- carbon (P63/mmc, #194), graphitic structure, in shear on (0001) along [1-100], other stresses relaxed: r²SCAN+rVV10 minimum C–C distance at maximum stress among atoms that are neighbors in the unstrained crystal 1.42 Å, length of the longest original C–C bond at the stress maximum 1.42 Å
- Σ17 (410)[001] symmetric tilt grain boundary in rock-salt TiC: r2SCAN smallest distance between two C atoms 1.40 Å, minimum C-Ti internuclear distance 1.98 Å, smallest distance between two Ti atoms 2.81 Å